First-principles data

compound	system	method	net Bader charge on the adsorbate [e]	work function change on adsorption [eV]	highest harmonic wavenumber of the adsorbate [cm-1]
CH<sub>3</sub> on Ru(10-15) in the presence of 7.4 nm⁻² of preadsorbed CH<sub>3</sub>	in-plane cell area 1.35 nm²	rev-vdW-DF2	-0.29	0.02	3001